monoclinic HfO2 (P21/c), Ti on Hf's site next to interstitial H, charge 0, spin 1/2, about C1 symmetry, nucleus: O with 1 Ti at 2.09 Å and 3 Hf at 2.12 to 2.22 Å, 2.09 Å from the atom with the most spin
functional: DD-PBE0 on HSE06 geometries
¹⁷O isotropic hyperfine coupling constant: 1.41 MHz
anisotropic ¹⁷O hyperfine coupling constant b (A∥ = a + 2b): -3.56 MHz
¹⁷O quadrupole coupling constant: 0.69 MHz
spin-up minus spin-down electron count in the atom's Voronoi cell: 0.023 electrons

gaseous Te(NHMe)2, name: bis(methylamido)tellurium
functional: ωB97M-V//ωB97X-D3(BJ)
Te 5p character of the excess-electron orbital in the relaxed anion: 50 %
N 2p character of the excess-electron orbital in the relaxed anion: 37 %
r_rms of the extra electron's orbital in the relaxed anion: 2.1 Å

aniline adsorbed on fluorinated α-Al2O3(0001), with 15.3 bridging F per nm², associative (non-dissociative) adsorption at 0.73 nm⁻²
functional: r2SCAN+rVV10
shortest adsorbate-surface N(ads)···Al(surf) contact (non-bonded): 3.39 Å

MoP2 (Cmc2_1)
functional: rev-vdW-DF2
top of the phonon spectrum, neglecting LO/TO splitting: 520 cm-1
ZPE: 0.055 eV atom⁻¹
molar vibrational entropy at 298 K (per mole of formula units): 60.0 J/(mol K)

interstitial Co in amorphous CaMgSi2O6, charge state +3, EF at midgap, averaged over the lowest-energy site of each cell
functional: PBEsol on r2SCAN geometries
remark: not checked against measurements; a learned potential made the glass
solution energy relative to bulk Co: 3.64 eV
solution energy relative to an isolated Co atom: -2.18 eV

ZB InP, iodine dopant on a phosphorus site, defect charge of +2
functional: HSE06 (partly with r2SCAN force constants) + T-matrix
remark: not checked against measurements; the defect's scattering is probably a little low; a weak resonance can come from the cell's size
frequency of resonant phonon scattering: 3.1 THz

bixbyite In2O3 (Ia-3), sodium dopant on an indium site, charge -1, spin 1/2, on the In site with 6 O at a mean 2.18 Å, about C1 symmetry, nucleus: In with 6 O at 2.12 to 2.22 Å, 2.16 Å from the atom with the most spin
functional: DD-PBE0 on HSE06 geometries
remark: this charge is never the stable one; the isotropic part lacks core polarization
isotropic part of the ¹¹⁵In hyperfine interaction: -106 MHz
¹¹⁵In anisotropic HF coupling A_aniso (A∥ = A_iso + 2A_aniso): -2.27 MHz

α-cristobalite SiO2(101) terminated by 4.9 non-geminal single silanol groups per nm², reaction O-SiMe2(NMe2)* + OH → O-SiMe(NMe2)(CH2)* + H2O (hydrogen abstraction by a radical; following O-H* + SiMe2(NMe2)2 → O-SiMe2(NMe2)* + HNMe2; the grafted Si is bonded to one O of the surface), lateral cell area of 1.63 nm²
functional: r2SCAN+rVV10
remark: not checked against measurements; no saddle was found
barrier height with respect to the start of the path: 0.00 eV
effective energy barrier including the desorption step (largest climb from any state to any later state): 0.17 eV